Calculated properties

compound & system & functional & remark & log k (base 10, k in s⁻¹) for the surface reaction from the adsorbed state at 250 °C \\
\hline
methylated amorphous SiO2 with 2.8 Si-CH3/nm² and 1.4 OH/nm² (model of SiOCH) & reaction C-H* + RuO4 → C-(RuO4·H)* at a full inhibitor layer of pivalic acid (bound by tBuCOOH + OH* → C5H9O2* + H2O; 0.7 per nm²), 1.45 nm² surface unit cell, gas-phase pressure of 10 Pa & transition-state theory on ωB97M-V//r2SCAN+rVV10 & not checked against measurements; one patch of a glass that a learned potential made; the slab may have a lower form; with estimated vibrations & -1.8 \\
amorphous Si3N4 with 4.3 NH2 and 4.3 NH per nm² & reaction [C2F3O2]* + Ru(EtCp)2 → EtCp* + [C2F3O2]Ru(EtCp) (Ru(EtCp)2 = bis(ethylcyclopentadienyl)ruthenium) at a full inhibitor layer of CF3COOH (bound by CF3COOH + NH2* → C2O2F3* + NH3; 3.4 per nm²), less one molecule per cell,, 1.16 nm² cell, gas at 10 Pa & transition-state theory on HSE06-D3(BJ)//r2SCAN+rVV10 & not checked against measurements; from a constrained structure, not a true saddle; its edge-sharing tetrahedra may be unusually reactive; one patch of a glass that a learned potential made; the slab has a lower form; with estimated vibrations & -37.8 \\